First-principles data

r2SCANh run on Hg2ZnSe3 in Cc finished: calculated least direct gap = 0.54 eV, density = 7.26 g/cm³, energy above competing phases = 8 meV/atom
r²SCAN run on CrCoAs(11-21) in P-62m (remark: on the CoAs side of (11−21), with the saddle 0.19 eV below the gas) finished: barrier to splitting gaseous H2O in r2SCAN = 0.00 eV
r²SCAN run on Ag3TaTe4 in P-43m, (100) surface (remark: may be polar) finished: surface energy = 0.4 J/m²
r²SCAN run on Zr4Cu2In5(100) in P2/m (remark: on the first side of (100), with the saddle 0.07 eV below the gas) finished: barrier to splitting gaseous H2 in r2SCAN = 0 eV